Compound & System & Theory & Remark & Result \\
\hline
W(001)/orthorhombic Hf0.5Zr0.5O2/W(001) stack & O atom (bonded to 1 Zr at 1.90 Å and 1 W at 1.91 Å with an angle of 142°; 1.7 Å into the orthorhombic Hf0.5Zr0.5O2 from the electrode's outer plane that the polarization points away from) in a stack & PBEsol ΔSCF on r2SCAN geometries & atoms' shifts narrowly missed their lab check; one small model of the interface; the shift's zero is unsure by a few tenths of an eV & O 1s binding energy minus its mean in orthorhombic Hf0.5Zr0.5O2 at a distance of 3 to 5.5 Å from the metal -0.27 eV; initial-state part of the O 1s shift (relative to the mean line 3 to 5.5 Å from the metal in the orthorhombic Hf0.5Zr0.5O2) 0.22 eV; final-state (screening) part of the O 1s shift (relative to the mean line 3 to 5.5 Å from the metal in the orthorhombic Hf0.5Zr0.5O2) -0.49 eV \\
gas-phase dissociation Sn(nBu)Cl3⁺ → SnCl3 + nBu⁺ (rearranged) & - & ωB97M-V//ωB97X-D3(BJ) & not checked against measurements & E_diss at 0 K 0.06 eV \\
bond cleavage in CH3NH2* yielding CH3* and NH2* on a hexagonal MoSi2(10-11) surface terminated by Si atoms & - & rev-vdW-DF2 & not checked against measurements & ΔEr (each adsorbed species calculated separately) -1.01 eV \\
gas-phase dissociative electron attachment e⁻ + InMe(NH2)2 → InMe(NH2) + NH2⁻ & - & B2GP-PLYP-D3(BJ)//ωB97X-D3(BJ) & not checked against measurements & thermochemical reaction threshold ΔE(0 K) 2.46 eV \\
amorphous Ga2O3 & Ga atom (neighbours O at 1.87, 1.90 and 1.90 Å; H at 1.72 Å; nearest metal Ga at 2.89 Å; 1.57 Å from the defect) at an O vacancy holding one H (charge 0; as H on metal; the missing O was bonded to 3 Ga; nearest metals Ga at 1.6 Å, Ga at 2.0 Å, Ga at 2.1 Å, Ga at 3.3 Å and Ga at 3.4 Å) & LAK on r2SCAN geometries & a learned potential made the glass; this form is never the stable one in HSE06 & s-like net spin within the atom's PAW radius 0.028 electrons; np↑ − np↓ within the atomic PAW sphere 0.029 electrons; nd↑ − nd↓ in the atom's PAW sphere 0.015 electrons \\
N vacancy near the Si3N4/polar-GaN interfaces & amorphous Si3N4 on GaN(000-1) (N face), interface no. 2, 5.3 Å from the interface into the Si3N4, site with 3 Si nearest neighbours & HSE & one site in one model; includes a wider rearrangement of the stack; the defect moves or rebonds away from this site; not converged with the cell's size; this method missed its lab check & effective U for charge state +2 -0.88 eV \\
gaseous InH3 & name: indium trihydride & ωB97X-D3(BJ) & - & Hirshfeld partial charge on indium 0.45 e; partial charge per H atom (Hirshfeld) -0.15 e \\
α-In2Se3-like monolayer In2S3 & at +2% biaxial strain, in a form with sixfold metals and the middle anion moved along a lattice vector, on the polar form's lattice & DFT-LDA & not checked against measurements & total-energy difference E − E(polar) 7.28 meV per 5-atom cell \\